DFT results

When CaYCr2O8 in F222 is calculated with r²SCAN+U, the average Bader charge of Ca is 1.65 e, the average Bader charge of Y is 2.31 e, the average Bader charge of Cr is 2.16 e and the average Bader charge of O is -1.04 e.